{"compound": "isolated slab with 6 metal-atom layers built from bulk P21/c Hf0.5Zr0.5O2 in the (010) orientation", "system": "Hf and Zr ordered on alternating planes, unpassivated", "method": "r2SCAN+rVV10", "remark": "this method missed its lab check", "change from the bulk in the spacing between cation layers 1 and 2 (counted from the surface, mean of both faces) [%]": -8.1, "change from the bulk in the spacing between cation layers 2 and 3 (counted from the surface, mean of both faces) [%]": 1.9, "change from the bulk in the spacing between cation layers 3 and 4 (counted from the surface, mean of both faces) [%]": -0.7}
{"compound": "antipolar o-ZrO2 (100) film (Pbca, freestanding, 6 cation layers thick)", "system": "Miller indices referred to a 10.1 × 5.3 × 5.1 Å cell, 2 NH3 adsorbed per 27 Å² surface cell on each side", "method": "r2SCAN+rVV10", "remark": "not checked against measurements", "change from the bulk in the spacing between cation layers 1 and 2 (counted from the surface, mean of both faces) [%]": -1.4, "change from the bulk in the spacing between cation layers 2 and 3 (counted from the surface, mean of both faces) [%]": 0.1, "change from the bulk in the spacing between cation layers 3 and 4 (counted from the surface, mean of both faces) [%]": -0.1}